Calculated properties

We ran r²SCAN on α-IrSn<sub>4</sub> and found that its Ir 5d projected DOS at the Fermi level (states/eV per Ir atom) is 0.19, its Sn 5s projected DOS at the Fermi level (states/eV per Sn atom) is 0.061 and its Sn 5p projected DOS at the Fermi level (states/eV per Sn atom) is 0.19. When Zr<sub>3</sub>Nb<sub>2</sub>Ge<sub>3</sub> in No. 193 is calculated with r²SCAN, the Zr 4d projected DOS at the Fermi level (states/eV per Zr atom) is 0.75, the Nb 4d projected DOS at the Fermi level (states/eV per Nb atom) is 0.89, the Ge 4s projected DOS at the Fermi level (states/eV per Ge atom) is 0.014 and the Ge 4p projected DOS at the Fermi level (states/eV per Ge atom) is 0.064.